r2SCAN+rVV10 predicts that Na8Li15F23 in P-1 has a shear modulus of 21.5 GPa and a Young's modulus of 54.3 GPa.